{"formula": "InYSe3", "sg": "R3m, No. 160", "xc": "vdW-DF3-opt2", "volume [Å3/atom]": 28.4}